First-principles data

VNb4Ge (space group Amm2) was studied in OFR2 (remark: doubtful: it includes the strain energy of another functional's geometry), where its mixing energy relative to V5Ge and Nb5Ge in the Cmmm structure equals 30.89 meV/atom.